* pair of neutral Mn and Mo atoms in vacuum, lowest electronic state found, relative to the separated-atom limit: scalar-relativistic Hartree-Fock (remark: not checked against measurements) interaction energy at a separation of 0.6 Å 969.5 eV, interaction energy at a separation of 0.7 Å 533.6 eV, interaction energy at a separation of 0.8 Å 297.1 eV, interaction energy at a separation of 0.9 Å 172.3 eV, interaction energy at a separation of 1 Å 104.1 eV, interaction energy at a separation of 1.1 Å 65.35 eV
* an isolated pair of neutral Mn and Hg atoms, lowest electronic state found, relative to the separate atoms: scalar-relativistic ωB97M-V (remark: not checked against measurements) interaction energy at a separation of 0.7 Å 764.1 eV, interaction energy at a separation of 0.8 Å 445.5 eV, interaction energy at a separation of 0.9 Å 272.2 eV, interaction energy at a separation of 1 Å 172.6 eV, interaction energy at a separation of 1.1 Å 113.1 eV, interaction energy at a separation of 1.2 Å 76.44 eV
* an isolated pair of neutral F and As atoms, lowest electronic state found, relative to the separate atoms: scalar-relativistic CCSD(T) (remark: not checked against measurements; less sure, as one determinant describes the pair poorly) interaction energy at a separation of 0.25 Å 3656.6 eV
* pair of neutral Fe and Se atoms in vacuum, lowest electronic state found, relative to the separated-atom limit: scalar-relativistic LDA (remark: not checked against measurements) interaction energy at a separation of 0.6 Å 784.9 eV, interaction energy at a separation of 0.7 Å 463.1 eV, interaction energy at a separation of 0.8 Å 276.2 eV, interaction energy at a separation of 0.9 Å 165.1 eV, interaction energy at a separation of 1 Å 97.96 eV, interaction energy at a separation of 1.1 Å 59.23 eV
* pair of neutral He and Li atoms in vacuum, lowest electronic state found, relative to the separated-atom limit: scalar-relativistic Hartree-Fock (remark: not checked against measurements) interaction energy at a separation of 0.25 Å 138.7 eV, interaction energy at a separation of 0.3 Å 103.0 eV, interaction energy at a separation of 0.35 Å 78.76 eV, interaction energy at a separation of 0.4 Å 61.11 eV, interaction energy at a separation of 0.45 Å 47.75 eV, interaction energy at a separation of 0.5 Å 37.43 eV
* pair of neutral Rb and W atoms in vacuum, lowest electronic state found, relative to the separated-atom limit: scalar-relativistic Hartree-Fock (remark: not checked against measurements; lacks spin-orbit coupling, which matters here) interaction energy at a separation of 1.1 Å 154.0 eV, interaction energy at a separation of 1.2 Å 102.8 eV, interaction energy at a separation of 1.3 Å 69.75 eV, interaction energy at a separation of 1.4 Å 48.22 eV, interaction energy at a separation of 1.5 Å 33.54 eV, interaction energy at a separation of 1.6 Å 23.41 eV
* pair of neutral Rb and La atoms in vacuum, lowest electronic state found, relative to the separated-atom limit: scalar-relativistic MP2 (remark: not checked against measurements) interaction energy at a separation of 0.4 Å 5547.2 eV, interaction energy at a separation of 0.45 Å 3956.6 eV, interaction energy at a separation of 0.5 Å 2929.0 eV, interaction energy at a separation of 0.6 Å 1701.3 eV, interaction energy at a separation of 0.7 Å 1004.6 eV, interaction energy at a separation of 0.8 Å 611.4 eV
* pair of neutral Sr and In atoms in vacuum, lowest electronic state found, relative to the separated-atom limit: scalar-relativistic PBE0 (remark: not checked against measurements) interaction energy at a separation of 1.3 Å 68.63 eV, interaction energy at a separation of 1.4 Å 47.92 eV, interaction energy at a separation of 1.5 Å 33.78 eV, interaction energy at a separation of 1.6 Å 24.00 eV, interaction energy at a separation of 1.8 Å 12.29 eV, interaction energy at a separation of 2 Å 6.301 eV